{"formula": "monoclinic VMn2O9", "sg": "P21", "xc": "r²SCAN+U+rVV10 and HSE06", "remark": "signs depend on the cell's orientation", "piezoelectric coefficient e34 [C m⁻²]": 0.16, "piezoelectric coefficient e36 [C m⁻²]": 0.00}
{"formula": "rhombohedral Al3O7P", "sg": "R3m", "xc": "r2SCAN", "remark": "signs depend on the cell's orientation", "piezoelectric coefficient e15 [C m⁻²]": 0.52, "piezoelectric coefficient e22 [C m⁻²]": 0.55, "piezoelectric coefficient e31 [C m⁻²]": 0.42, "piezoelectric coefficient e33 [C m⁻²]": 0.37}
{"formula": "rhombohedral SnIn2CoO6", "sg": "R3", "xc": "r²SCAN+U and HSE06", "remark": "signs depend on the cell's orientation", "piezoelectric coefficient e11 [C m⁻²]": 0.00, "piezoelectric coefficient e14 [C m⁻²]": 0.13, "piezoelectric coefficient e15 [C m⁻²]": -0.01, "piezoelectric coefficient e22 [C m⁻²]": 0.09, "piezoelectric coefficient e31 [C m⁻²]": -0.36, "piezoelectric coefficient e33 [C m⁻²]": -0.94}
{"formula": "hexagonal gallium monosulfide", "sg": "P-6m2", "xc": "r²SCAN+rVV10 and r²SCAN", "remark": "signs depend on the cell's orientation", "piezoelectric coefficient e22 [C m⁻²]": 0.14}
{"formula": "rhombohedral GaInMgO4", "sg": "R3m", "xc": "r2SCAN", "remark": "signs depend on the cell's orientation", "piezoelectric coefficient e15 [C m⁻²]": 0.18, "piezoelectric coefficient e22 [C m⁻²]": 0.19, "piezoelectric coefficient e31 [C m⁻²]": 0.24, "piezoelectric coefficient e33 [C m⁻²]": -0.88}
{"formula": "tetragonal CdHg2MgTe4", "sg": "I-42m", "xc": "r²SCAN+rVV10 and r²SCAN", "remark": "signs depend on the cell's orientation", "piezoelectric coefficient e14 [C m⁻²]": 0.09, "piezoelectric coefficient e36 [C m⁻²]": 0.13}
{"formula": "defect chalcopyrite Al2HgS4", "xc": "r2SCAN", "remark": "signs depend on the cell's orientation", "piezoelectric coefficient e14 [C m⁻²]": 0.34, "piezoelectric coefficient e15 [C m⁻²]": -0.21, "piezoelectric coefficient e31 [C m⁻²]": -0.14, "piezoelectric coefficient e36 [C m⁻²]": 0.23}
{"formula": "orthorhombic SnSr2S4", "sg": "Ama2", "xc": "r²SCAN+rVV10 and r²SCAN", "remark": "signs depend on the cell's orientation", "piezoelectric coefficient e15 [C m⁻²]": -0.52, "piezoelectric coefficient e24 [C m⁻²]": 0.17, "piezoelectric coefficient e31 [C m⁻²]": -0.37, "piezoelectric coefficient e32 [C m⁻²]": -0.03, "piezoelectric coefficient e33 [C m⁻²]": 0.33}
{"formula": "lithium niobate-type zinc metagermanate", "xc": "r2SCAN", "remark": "signs depend on the cell's orientation", "piezoelectric coefficient e15 [C m⁻²]": 0.11, "piezoelectric coefficient e22 [C m⁻²]": 0.14, "piezoelectric coefficient e31 [C m⁻²]": 0.38, "piezoelectric coefficient e33 [C m⁻²]": 1.99}
{"formula": "Sc2WO6", "sg": "P321", "xc": "r2SCAN", "remark": "signs depend on the cell's orientation", "piezoelectric coefficient e11 [C m⁻²]": 0.29, "piezoelectric coefficient e14 [C m⁻²]": -0.88}
{"formula": "monoclinic Se2S", "sg": "P21", "xc": "r²SCAN+rVV10 and r²SCAN", "remark": "signs depend on the cell's orientation", "piezoelectric coefficient e14 [C m⁻²]": 0.07, "piezoelectric coefficient e16 [C m⁻²]": 0.04, "piezoelectric coefficient e21 [C m⁻²]": 0.03, "piezoelectric coefficient e22 [C m⁻²]": 0.13, "piezoelectric coefficient e23 [C m⁻²]": 0.06, "piezoelectric coefficient e25 [C m⁻²]": 0.09}
{"formula": "LN-type zinc tin trioxide", "xc": "r2SCAN", "remark": "signs depend on the cell's orientation", "piezoelectric coefficient e15 [C m⁻²]": -0.46, "piezoelectric coefficient e22 [C m⁻²]": -0.06, "piezoelectric coefficient e31 [C m⁻²]": -0.89, "piezoelectric coefficient e33 [C m⁻²]": -0.54}
{"formula": "Na2ZnSiO4", "sg": "Pna21", "xc": "r2SCAN", "remark": "signs depend on the cell's orientation", "piezoelectric coefficient e15 [C m⁻²]": -0.05, "piezoelectric coefficient e24 [C m⁻²]": 0.05, "piezoelectric coefficient e31 [C m⁻²]": 0.00, "piezoelectric coefficient e32 [C m⁻²]": 0.06, "piezoelectric coefficient e33 [C m⁻²]": -0.01}
{"formula": "monoclinic C12H14CuN4O5", "sg": "C2", "xc": "r²SCAN+rVV10 and HSE06", "remark": "signs depend on the cell's orientation", "piezoelectric coefficient e34 [C m⁻²]": -0.03, "piezoelectric coefficient e36 [C m⁻²]": 0.04}
{"formula": "monoclinic MgCu2SiSeS3", "sg": "Cm", "xc": "r2SCAN", "remark": "signs depend on the cell's orientation", "piezoelectric coefficient e11 [C m⁻²]": 0.00, "piezoelectric coefficient e12 [C m⁻²]": -0.01, "piezoelectric coefficient e13 [C m⁻²]": -0.02, "piezoelectric coefficient e15 [C m⁻²]": 0.20, "piezoelectric coefficient e24 [C m⁻²]": -0.13, "piezoelectric coefficient e26 [C m⁻²]": -0.02}
{"formula": "MgZnSe2", "sg": "Cm", "xc": "r²SCAN+rVV10 and r²SCAN", "remark": "signs depend on the cell's orientation", "piezoelectric coefficient e11 [C m⁻²]": 0.17, "piezoelectric coefficient e12 [C m⁻²]": -0.05, "piezoelectric coefficient e13 [C m⁻²]": -0.11, "piezoelectric coefficient e15 [C m⁻²]": 0.07, "piezoelectric coefficient e24 [C m⁻²]": -0.17, "piezoelectric coefficient e26 [C m⁻²]": -0.07}